{"formula": "Pt3FeSc2Si4", "sg": "No. 115", "xc": "r2SCAN", "elastic constant (C11) [GPa]": 208, "elastic constant (C12) [GPa]": 106, "elastic constant (C13) [GPa]": 146, "elastic constant (C33) [GPa]": 190, "elastic constant (C44) [GPa]": 58.2, "elastic constant (C66) [GPa]": 65.5}
{"formula": "rock-salt RbH", "sg": "No. 225", "xc": "r²SCAN+rVV10", "elastic constant (C11) [GPa]": 30.9, "elastic constant (C12) [GPa]": 3.8, "elastic constant (C44) [GPa]": 6.8}
{"formula": "beta-Ta", "sg": "No. 136", "xc": "r2SCAN", "elastic constant (C11) [GPa]": 313, "elastic constant (C12) [GPa]": 142, "elastic constant (C13) [GPa]": 152, "elastic constant (C33) [GPa]": 329, "elastic constant (C44) [GPa]": 47.9, "elastic constant (C66) [GPa]": 74.7}
{"formula": "ZnAg3", "sg": "No. 123", "xc": "r2SCAN", "elastic constant (C11) [GPa]": 149, "elastic constant (C12) [GPa]": 70.3, "elastic constant (C13) [GPa]": 99.1, "elastic constant (C33) [GPa]": 113, "elastic constant (C44) [GPa]": 50.9, "elastic constant (C66) [GPa]": 20.1}